Simulation summary

The (110) surface of tetragonal C2 Hf4 N3 Zr1 in I4mm, no. 107 (9.1 Å film) was studied in hybrid DFT (HSE06) (remark: doubtful: it includes the strain energy of another functional's geometry), where its specific surface energy equals 1.6 J m⁻².

A sheet of WMoSeTe3 in Pmn21 (1 layer) was studied in r2SCAN+rVV10, where its hole effective mass (harmonic mean over directions) equals 0.539 m_e.

A La_Sr center in monoclinic H1 I1 O1 Sr1 in C2/m, no. 12 (1 in 8) was studied in PBEsol+D3(BJ) (remark: doubtful: the moment doesn't fit the electron count, so bands are partly filled on this k-mesh), where its total spin moment per cell equals 0.889 μ_B and its highest spin moment of any atom equals 0.531 μ_B.

Within DFT (r2SCAN), a neutral Pd-on-Si antisite in Zr2PdSi2 in Immm (35-atom cell) is found to have an average nearest-neighbor outward relaxation at the defect site of 0.089 Å and a maximum displacement of a host atom from its unrelaxed position of 0.109 Å.

trigonal Ni2 P2 Ta1 in P-3m1, no. 164 was studied in DFT-PBEsol, where its bulk elastic modulus equals 209 GPa.

hexagonal Ag1 As2 Au1 Ba2 in P-6m2, no. 187 was studied in r2SCAN-L, where its density of electronic states g(E) within roughly 0.4 eV on either side of the Fermi level equals 0.066 states/eV per atom.

Within hybrid DFT (HSE06), a La_Sc center in tetragonal N1 Sc2 Sn1 Ti1 in P4/mmm, no. 123 (1 in 12) is found to have a substitution energy of 1.3 eV.

The (100) surface of V3Ga2 in P4/mbm (9.8 Å film) was studied in HISS, where its WF equals 4.4 eV.

The (100) surface of monoclinic O8 Sr3 V2 in C2, no. 5 (4.4 Å film) was studied in hybrid DFT (HSE06), where its ionization potential (IP) equals 6.3 eV.

Within DFT (r2SCAN), the (10-10) surface of YbAuSb in P63mc (16.1 Å film) (remark: doubtful: the average over energy may be far from the value at the Fermi level itself, and can even change the other way) is found to have a density of electronic states g(E) within roughly 0.2 eV on either side of the Fermi level of 1.994 states/eV per atom.

Within DFT (r2SCAN), the (010) surface of orthorhombic Co7 Rh3 in Amm2, no. 38 (12.8 Å film) is found to have a density of electronic states g(E) within roughly 0.2 eV on either side of the Fermi level of 0.789 states/eV per atom, a spin polarisation near the Fermi level of -60.66 % and a highest spin moment of any atom of 2.180 μ_B.

The (100) surface of tetragonal Au1 Br4 Fr5 in I4/mmm, no. 139 (10.3 Å film) was studied in DFT (r2SCAN), where its specific surface energy equals 0.2 J m⁻².

monoclinic Al1 Ga1 Te2 in Cm, no. 8 was studied in rVV10 (remark: doubtful: it relaxed to a cell whose proportions differ from the given one's by over 8%), where its average volume per atom equals 32 Å³ per atom.

Within BEEF-vdW, a Mn_Pt center in B20 PtAl (1 in 16) is found to have a density of electronic states g(E) within roughly 0.4 eV on either side of the Fermi level of 0.239 states/eV per atom, a spin polarisation near the Fermi level of -35.98 %, a total spin moment per cell of 3.767 μ_B and a highest spin moment of any atom of 3.255 μ_B.

A neutral Sn vacancy in BaCuSn in P63/mmc (24-atom cell) was studied in DFT (r2SCAN), where its density of electronic states g(E) within roughly 0.4 eV on either side of the Fermi level equals 0.583 states/eV per atom.

The (100) surface of orthorhombic Au2 Zn3 in Fdd2, no. 43 (9.2 Å film) was studied in mBEEF (remark: doubtful: it includes the strain energy of another functional's geometry), where its specific surface energy equals 0.7 J m⁻².